* hydroxylated α-cristobalite SiO2(101) (single silanols, 4.9 OH/nm²), reaction O-Sn(NMe2)3* + N2H4 → O-Sn(NMe2)2(NHNH2)* + HNMe2 (co-reactant's ligand exchange; following O-H* + Sn(NMe2)4 → O-Sn(NMe2)3* + HNMe2; the grafted Sn is bonded to one O of the surface), 1.63 nm² supercell: r2SCAN+rVV10 d_Sn–N (newly formed bond, final state) 2.08 Å, d_H–O (newly formed bond, final state) 0.99 Å